At the HSE level, interstitial H near the HfO2/Ga-terminated GaAs(001) interface (0.1 Å into the GaAs from interface 2, the lower cation-terminated (001) face of GaAs against HfO2, bonded to 1 O at charge +1, bonded to 1 Ga + 1 Hf at charge -1, Fermi level at the VBM of GaAs, against H2 molecules) (remark: one site in one model; not checked against measurements) shows a formation energy of the defect with charge q = +1 of -0.26 eV and a formation energy of the defect with charge q = -1 of 1.82 eV.

At the HSE level, gallium and phosphorus co-doped Hf0.5Zr0.5O2, monoclinic P21/c polymorph, 6.25% and 6.25% of cation sites respectively (no applied stress, one SQS realization with cell contents Hf14Zr14Ga2P2O64) (remark: not checked against measurements) shows a computed VBM–CBM gap (counting any defect levels) of 5.36 eV.

According to binary-encounter-Bethe (BEB) theory on G0W0 levels//ωB97X-D3(BJ), gaseous BMe(OH2) (name: aqua(methyl)boron) (remark: this method missed its lab check) has a peak electron-impact total ionization cross section (TICS) of 7.93 Å².

According to r2SCAN+rVV10 on rev-vdW-DF2 geometries, an ordered monolayer of the carboxylic acid C9H18O2 (R-COOH → RCOO* + ½ H2, R = octyl) on clean Pd(111) (Γ = 3.81 molecules nm⁻², 1/cell) (remark: this kind of calculation missed its lab check; r2SCAN+rVV10's magnetism here may be an artefact; such changes were mostly too negative) has a work function shift ΔΦ on coating of -1.13 eV.

According to PBEsol ΔSCF on r2SCAN+rVV10 geometries, a surface Hf atom (bonded to 7 O, and to F of the adsorbate; 3.8 Å below the adsorbate-free surface's top heavy atom) beside intact adsorbed F2 on amorphous HfO2 bearing 6.7 fluorine atoms per square nanometer (θ = 0.84 nm⁻²) (remark: its lab check passed, but had no case like this; one small patch, and a learned potential made the glass; the surface is metastable, as it has a lower form; partly dissociated, with a bond stretched by over 18%; at best metastable, as a reacted form is lower; less sure for a transition metal in a compound) has a ΔE_B(Hf 4f7/2) relative to the substrate line of 0.53 eV.

At the HISS level, interstitial H near the interface of amorphous HfO2 on amorphous Al2O3 (1.0 Å into the amorphous Al2O3 from interface 1, bonded to 1 O at charge +1, bonded to 1 Al + 1 Hf at charge -1, Fermi level at the VBM of amorphous HfO2, against H2 molecules) (remark: one site in one model; the H stays a proton, with its electrons on the stack's own atoms; not checked against measurements) shows a formation energy of the defect with charge q = 0 of 1.96 eV.

According to r2SCAN-D4/SMD//B3LYP-D4 with 12 explicit outer waters, the solution-phase equilibrium H2PO4⁻ + [Ba(H2O)9]²⁺ ⇌ [Ba(H2PO4)(H2O)7]⁺ + 2 H2O (solvent: water) (ligand, in any protonation state: phosphate) (remark: the same calculation in ωB97M-V/SMD missed its lab check; the method's mean absolute error on like measurements is 2.9 log units) has a log K for binding at 25 °C of -2.7.

At the ωB97M-V//r2SCAN+rVV10 level, the reaction As4(g) → As4* (adsorption of a growth species) on clean cation-polar (A) GaAs(111)-2×2 surface (1.66 nm² simulation cell) (remark: not checked against measurements) shows an adsorbate binding energy E_b (negative if bound) of -0.72 eV.

At the HSE06 on r2SCAN geometries level, an In atom (bonded to 6 O; 3.62 Å from the defect) at an O vacancy (charge +2; the missing O was bonded to 3 In; nearest metals In at 2.3 Å, In at 2.4 Å, In at 2.8 Å, In at 3.6 Å and In at 3.6 Å) in amorphous oxide with a metal composition of In:Ga:Zn = 4:1:1 (remark: such values missed their lab check, which had only other elements; a learned potential made the glass; includes a lasting rearrangement of the glass) shows a ¹¹⁵In quadrupolar coupling constant C_Q of 282 MHz.

According to HSE06 on r2SCAN+rVV10 geometries, a perovskite cell of 8 CaTiO3 units with co-substitution of 4 Ca by Sr and 4 Ti by Zr (one special quasirandom structure, stress-free) (remark: not checked against measurements; the perovskite cell's tilts and polarity may come from its cation order) has a formation energy relative to 0.5 perovskite CaTiO3 + 0.5 perovskite SrZrO3 of 120.3 meV per formula unit.

At the harmonic transition-state theory on rev-vdW-DF2 level, SiH3CH3* dissociation into SiH2CH3* and H* on the Si-terminated (112) surface of tetragonal WSi2 with 18.5 preadsorbed W atoms per nm² (periodic surface cell of 1.24 square nanometres) (remark: this method missed its lab check on clean surfaces' barriers; an adsorbed state may be short-lived; the barrier may be far too high, as the path may not begin at the reactant's lowest pose; the layer is metastable; the barrier may be far too high, as the top wasn't joined to the reactant; no saddle, as the path falls straight to the products) shows a log10(k_rev/s⁻¹) at 300 °C, per site at unit coverages of -2.5.

At the r2SCAN+rVV10 on rev-vdW-DF2 geometries level, an ordered monolayer of the phosphonic acid C2H7O3P (R-PO(OH)2 → RPO3H* + H*, R = ethyl, H* on a surface anion) on wurtzite ZnO, clean (10-10) surface (Γ = 2.98 molecules nm⁻², 1/cell) (remark: not checked against measurements) shows an average reaction energy per adsorbate (uncoated surface and gas as reference, negative = favourable) of -3.73 eV.

At the RPBE//rev-vdW-DF2 level, the bond scission step Si3H8* → SiH3SiH2SiH2* + H* on the Co/Si-terminated (100) facet of CoSi at an initial coverage of 8.5 Cl* per nm² (periodic surface cell of 1.17 square nanometres) (remark: the surface itself rearranges; the layer rearranges into a higher form than its reference, and a lower one may exist; it binds differently on the clean surface; the clean surface's value is doubtful) shows a ΔE_a,app (covered − clean), with gas-phase reference states of 3.98 eV.

According to r2SCAN molecular dynamics, the recoil ejection of SiH2 from the surface of Si0.5Ge0.5(100)-(2×1), with one H on each dimer atom, then modified (added HF: 2.4 per nm²) (kick along the outward normal to the group SiH2 as a whole, which has 2 Si-Ge bonds to the surface and whose Si lies 2.95 Å below the highest atom, 1.22 nm² cell at 0 K, one trajectory after a recoil of 5.216 eV) has an outward z-displacement of SiH2 at time 10.3 fs of 0.57 angstrom, an outward z-displacement of SiH2 at time 20.8 fs of 1.06 angstrom, an outward z-displacement of SiH2 at time 34.3 fs of 1.52 angstrom, an outward z-displacement of SiH2 at time 55.3 fs of 2.01 angstrom, an outward z-displacement of SiH2 at time 83.8 fs of 2.51 angstrom and an outward z-displacement of SiH2 at time 115.3 fs of 3.02 angstrom.

According to LAK on r2SCAN geometries, a Ga atom (bonded to 4 O; 3.32 Å from the defect) at interstitial H (charge +1; as a hydroxyl; nearest metals Ga at 2.4 Å, Zn at 2.6 Å, Ga at 2.7 Å, Ga at 3.3 Å and In at 3.4 Å) in amorphous oxide with a metal composition of In:Ga:Zn = 1:2:1 (remark: such values missed their lab check; a learned potential made the glass; the sign means little, as η is near 1) has a NQCC C_Q for Ga-71 of -11.5 MHz.

At the r²SCAN level, an N vacancy with added O near the interface of Si3N4 on the polar faces of GaN (depth 1.4 Å in a-Si3N4 from interface 2 with the N face (000-1) of GaN) (remark: one site in one model; the same calculation in HSE06 missed its lab check) shows a Fermi level position above the GaN VBM where the stable charge state changes between +1 and -1 of 1.94 eV.

According to ωB97M-V//r2SCAN+rVV10, the ligand transfer F* + HBr → Br* + HF, which hands Br to a top In atom (originally bonded to 3 O and 3 F) on surface-fluorinated bixbyite In2O3(111) (F coverage: 3.4 atoms/nm²) (in-plane supercell area: 1.78 nm2) (remark: not checked against measurements; the reagent may bind far more strongly at the surface's O) has an adsorption energy before reaction (negative if bound) of -0.25 eV.

According to transition-state theory with Eckart tunneling on ωB97M-V//ωB97X-D3(BJ), the gas-phase silylation Pt(CH3)2(cod) + SiH2Cl2 → Pt(SiHCl2)(CH3)(cod) + CH4 (cod: 1,5-cyclooctadiene) (remark: not checked against measurements) has a log10 k_HPL at 100 °C (k in cm³/molecule/s) of -22.7, a log10 k_HPL at 200 °C (k in cm³/molecule/s) of -21.3, a log10 k_HPL at 300 °C (k in cm³/molecule/s) of -20.3 and a log10 k_HPL at 400 °C (k in cm³/molecule/s) of -19.7.

According to PBEsol on r2SCAN geometries, vanadium-site Rh in V2AlC (space group P6_3/mmc) (remark: not checked against measurements) has a heat of solution of rhodium (references: bulk Rh and bulk V) of 1.31 eV.

According to PBE0-D3(BJ)/SMD//B3LYP-D4, the aqueous cleavage of the As-O bond of As(OH)2-OAs(OH)2 (a cluster model of the native oxide of a III-V compound of As) by OH⁻ (1 M etchant, 3 more waters treated explicitly, associative channel) (remark: this method missed its lab check; the change with temperature is unreliable) has a log10(k_Eyring/s⁻¹) per bond at 80 °C with 1 mol/L etchant of 5.2.

At the r2SCAN ΔSCF level, the O atom (of those within 4 Å) whose 1s level changes most at interstitial H (charge -1) in amorphous indium-zinc oxide (5:1 In:Zn) (remark: not checked against measurements; a learned potential made the glass; without the cell's charged background, about 0.2 eV higher per unit of positive charge; some sites aren't minima in HSE06; some sites include a lasting rearrangement of the glass; most sites probably have a lower form) shows a site-averaged O 1s CLS (30 sites, site BE minus mean O BE in the defect-free film) of -0.28 eV, an O 1s binding energy minus its mean over O atoms in the defect-free film, lowest of 30 sites of -0.99 eV, a ΔBE(O 1s) relative to the O mean in the defect-free film (max of 30 sites) of 0.41 eV, a ΔE_B(O 1s) relative to the O average in the defect-free film (mean of the 11 sites coordinated to 3 In) of -0.51 eV, a site-averaged oxygen 1s core-electron binding energy shift (ΔCEBE) for the 9 sites bonded to 3 indium and 1 zinc atoms, relative to the oxygen mean in the defect-free film of -0.12 eV and a ΔE_B(O 1s) relative to the O average in the defect-free film (mean of the 7 sites coordinated to 4 In) of -0.13 eV.

At the HSE06 on r2SCAN geometries level, bulk GaP (F-43m) in which Si substitutes for 6.25% of the P (N_Si = 1.5×10²¹ cm⁻³) (periodically doped with neutral impurities, r2SCAN cell parameters from before doping, excluding SOC) (remark: not checked against measurements) shows a root-mean-square matrix element for hole scattering by dopants, multiplied by the cell volume, at wavevector transfer 0.81 Å⁻¹ and 0.29 eV from the band edge of 130 eV Å³.

According to GGA-PBEsol, cobalt cluster (n = 5) on a bare alpha-phase MoO3(010) substrate (most stable configuration found, no reaction with the surface) (remark: the same calculation in r2SCAN+rVV10 missed its lab check; an atom lies within the surface; the flat form isn't level) has a formation energy per atom with respect to bulk metal of 1.12 eV, a cluster binding energy per atom with respect to atoms in vacuum (> 0 if bound) of 4.70 eV and a dissociation energy into adsorbed 3-atom and 2-atom clusters of 0.22 eV.

At the r2SCAN+rVV10//rev-vdW-DF2 level, the reaction SiH3N(CH3)2* → N(CH3)2* + SiH3* on Si-terminated PtSi(011) (axes b < a < c) precovered with 5.1 F per nm² (periodic surface cell of 1.58 square nanometres) (remark: the same calculation in rev-vdW-DF2 missed its lab check on clean surfaces' barriers; the surface itself rearranges; the layer rearranges into a higher form than its reference, and a lower one may exist) shows an activation energy from the adsorbed reactant of 0.89 eV.

According to HISS, the H–H complex (H_{i}–H_{i}) in beta-Si3N4 (total magnetic moment 1 μB for q = -1 and 0 μB for q = -2, metastable configuration at q = -1) (remark: one charge is never the lowest (negative U); the pair isn't bound at some charges; such values missed their lab check) has a vertical transition energy for radiative electron capture, initial charge state -1 of 1.78 eV, a vertical optical transition energy for electron ionization at q = -2 of 4.88 eV, an E_em^vert (h⁺ capture, initial q = -2) of 1.75 eV and a vertical absorption energy for exciting a valence band electron to the defect at charge -1 of 4.84 eV.

At the DD-RSH-CAM level, interstitial Au in cubic La2O3 (remark: the guest may have taken a host atom's site; this charge state isn't settled) shows a shortest Au–O bond length, q = -1 of 2.48 angstrom.

At the r2SCAN-D4/SMD//B3LYP-D4 level, the oxidation of SiH(OH)2-SiH3 (a cluster analogue of silicon) at its Si-Si linkage by H2O2 plus HF in aqueous media (3 more explicit waters, c(etchant) = 1 mol/L, etchant preassembled, oxidation in multiple steps) (remark: this method missed its lab check) shows a ΔG‡ at 25 °C (maximum rise in G from the reactants or any prior minimum) of 47.3 kJ mol⁻¹ and a decadic logarithm of the Eyring–Polanyi rate per bond in s⁻¹ at 25 °C with the pre-formed etchant complex at 1 mol dm⁻³ of 4.5.

At the PBE0-D3(BJ)//ωB97X-D3(BJ) level, the gas-phase silylation MoH2(EtCp)2 + SiH4 → MoH2(EtCp)(SiH3) + EtCpH (EtCpH: 1-ethylcyclopentadiene) (remark: not checked against measurements; an atom bridges the metal and another atom in the product) shows a heat of reaction ΔH at 298 K of 249.3 kJ mol⁻¹.

According to rev-vdW-DF2, N(CH3)3 adsorbed on Al/Cu-terminated η2-CuAl(001) (axes b < c < a) (remark: this method missed its lab check) has a ΔE_ads (negative for stable adsorption) of -1.25 eV and a formation energy (gas-phase references: CH4, NH3, H2) of 1.38 eV.

According to RPBE ΔSCF on r2SCAN+rVV10 geometries, an N atom (bonded to 2 C and Mo, and to Ru of the surface; one of 2 alike) of intact adsorbed Mo(NtBu)2(NMe2)2 on Ru(0001), with a quarter layer of O in hcp hollows (2×2) (coverage 0.57 per nm²) (remark: its lab check passed, but had no case like this) has a binding energy of the N 1s photoemission line (zero at the Fermi level, calibrated using one measured line) of 398.03 eV.

At the rev-vdW-DF2 level, the reaction AlH2(Cp)* → AlH(Cp)* + H* on Al-terminated Ni2Al3(10-11) (remark: this method missed its lab check; an adsorbate's ring lies on the surface, and has nearly left its metal) shows an activation energy from the adsorbed reactant of 0.56 eV.

According to LAK with a full core hole on r2SCAN geometries, an O atom (of a hydroxyl; neighbours Zn at 1.98 Å (which has 4 O), In at 2.17 Å (6 O), Zn at 2.19 Å (5 O); H at 1.013 Å; 1.01 Å from the defect) at interstitial H (charge +1; as a hydroxyl; nearest metals Zn at 2.4 Å, Zn at 2.5 Å, In at 2.5 Å, Ga at 2.7 Å and In at 2.7 Å) in amorphous oxide with a metal composition of In:Ga:Zn = 2:1:3 (remark: such values missed their lab check; a learned potential made the glass; includes a lasting rearrangement of the glass) has a shift in the O K-edge absorption threshold with respect to the same atom without the defect of 2.26 eV and a change in oxygen K-edge X-ray absorption centroid energy from that of the same atom without the defect of 1.35 eV.